Computed values

We ran vdW-DF3-opt2 on AgCs2F4 in Cmce, no. 64 and found that its calculated E_g (direct) is 0.37 eV.
We ran PBE0 on InNbO6Sr2 in P21/c, no. 14 and found that its calculated E_g (direct) is 6.27 eV.